Computed values

r2SCAN+rVV10 run on amorphous HfO2 with 6.7×10¹⁴ OH/cm², reaction O-H* + Y(MeCp)3 → O-Y(MeCp)2* + MeCpH (Y(MeCp)3 = tris(methylcyclopentadienyl)yttrium), A = 1.19 nm² per cell (remark: this method missed its lab check on barriers; a lower path may exist; one patch of a glass that a learned potential made) finished: transition-state energy relative to the separated reactants = -0.98 eV